Calculated properties

Task: estimate the LDA result for Ga2Se3S2 [Cm] (remark: doubtful: the cell and its end members may not have kept one structure).
Answer: energy relative to the composition-weighted average of Ga2Se5 and Ga2S5 in their C2/m forms 31.65 meV/atom